First-principles data

MS2 gives Cu1 Ir1 Nb2 in P4/mmm a N(E) within ~0.2 eV of E$_F$ of 0.946 states/eV per atom.

HISS gives Mg4LaAg in P4/mmm (remark: doubtful) a N(E) within ~0.2 eV of E$_F$ of 0.425 states/eV per atom.